Formula  Symmetry  Case  Method  Result  experiment
Be2ZnHgS4  P-42m, #111  -  PBEsol  bulk elastic modulus 82 GPa  -
LiMgTeI  R3m, #160  -  r²SCAN  atomic volume 33 Å³/atom  -
Ag2CaSnCl6  R3, #146  -  r²SCAN  min. optical phonon freq. at Γ (imag. as negative) 41.94 cm-1; ε_∞ (isotropic average) 3.696; directionally averaged long-wavelength refractive index 1.923; Δn (n_e − n_o) -0.024  -
BeZn4S4Te  R3m, #160  -2.4% uniaxial strain along [11-20]  PBEsol  min. optical phonon freq. at Γ (imag. as negative) 34.09 cm-1  -
CoPt  Pmma, #51  -  PBEsol  magnetic moment 1.2 μB per atom  CoPt (tetragonal, P4/mmm): saturation moment per atom = 1.18 μB
HfPdCuIn  F-43m, #216  +3% biaxial strain in the (110) plane  HSE06  atomic volume 18 Å³/atom  -
Ti6BSb2  P-62m, #189  -  r²SCAN  mass density 5.997 g cm⁻³; mean NN distance 2.547 Å; length of lattice vector a 7.001 Å; c lattice constant 3.532 Å; mean distance d_avg of the 9 nearest atoms from the Sb site 2.815 Å  -
ZrCoAs  F-43m, #216  -  PBEsol  hole conductivity effective mass (directional harmonic mean) 1.198 mₑ; isotropic shear modulus μ (Hill approximation) 88.97 GPa; Young's modulus E in the Hill approximation 226.9 GPa; C11 299.9 GPa; C12 102.1 GPa  -
Au2HgSiS3Te  Cm, #8  -  HSE06  computed energy gap 1.1 eV  -
Cd4S2SeTe  I-4, #82  -  r²SCAN  min. optical phonon freq. at Γ (imag. as negative) 43.67 cm-1; average lattice thermal conductivity at room temperature 5.140 W/(m·K); lattice contribution to the thermal conductivity normal to the c axis at room temperature 5.087 W/(m·K); c-axis component of the lattice thermal conductivity tensor at room temperature 5.246 W/(m·K); Tr(κ_L)/3 at room temperature with zero isotopic mass variance 5.225 W/(m·K)  -
Ca3SiO5  P-43m  -  MACE-MPA-0+D3(BJ) (machine-learned potential)  aggregate compressional wave velocity V_P 7.433 km/s; S-wave velocity of the polycrystalline material 3.833 km/s; Θ_D (elastic) 534.5 K  -
MgB2SiO6  R-3, #148  -  r²SCAN  atomic volume 8 Å³/atom  -
BaSiCl6  Fm-3m, #225  -  r²SCAN  ε_∞ (isotropic average) 2.442; directionally averaged long-wavelength refractive index 1.563; Δn (n_e − n_o) 0.000  -
VWS2Se2  Cm, #8  -  SCAN+rVV10  electronic DOS in a window of about ±0.2 eV centered on the Fermi energy 0.456 states/eV per atom  -
Ti3RuAl3Sn2  P-62m, #189  -  r²SCAN  phonon-limited basal-plane resistivity at room temperature 98.37 μΩ·cm; c-axis electron-phonon resistivity at room temperature 120.6 μΩ·cm; λ_ep 0.436; electron mean free path at room temperature 2.783 nm  -
RbNa2TaSe4  I-42m, #121  at 2 GPa  HSE06  computed energy gap 2.9 eV  -